First-principles data

Ti substituting for Hf in HfCuAl2 (space group P4/mmm) (1 in 8) was studied in PET-OMat-S (machine-learned potential), where its substitution energy equals -0.05 eV. Within PET-OMAD-S (machine-learned potential), BaY4In5 (space group P4/mmm) is found to have an average volume per atom of 27.3 Å³ per atom. CrHfCN (space group Cm) was studied in r2SCAN+rVV10, where its highest spin moment of any atom equals 2.381 μ_B. Within HSEsol, the (100) surface of La3Al2Sn2 (space group Immm) (6.6 Å film) is found to have a calculated energy band gap of 0.00 eV.